Simulation summary

formula	space group	functional	total magnetic moment per atom [μ_B/atom]
CrRhTeO6	P-421m	r2SCAN+U	0.00
cubic K2CrReO6	Fm-3m	HSE06	0.00
monoclinic Ba2Be2HfO6	C2/m	r²SCAN	0.00
trigonal Mg2Rh3Ga	P-3m1	r²SCAN	0.00
orthorhombic CaNiSi	Imm2	r²SCAN	0.00
Cs2TlAlH6	Fm-3m	PBE0	0.00
vulcanite (CuTe)	-	PBEsol	0.00
Be2CrF6	P-1	r2SCAN+U	0.00